- baddeleyite-type hafnium oxide, Cu interstitial, charge +1, atom: Cu with 4 O at 1.91 to 2.44 Å and 4 Hf at 2.57 to 2.84 Å, part of the defect: HSE06 ΔSCF on r2SCAN geometries (remark: such values missed their lab check, which had only other elements) ΔE$_{B}$(Cu 2p) relative to Cu_Hf (q = -3) 3.31 eV